{"formula": "Ru6CoRhAl8", "sg": "Cmmm", "xc": "BEEF-vdW", "ΔE_mix vs. I4/mmm Ru3CoAl4 and I4/mmm Ru3RhAl4 [meV atom⁻¹]": 0.833}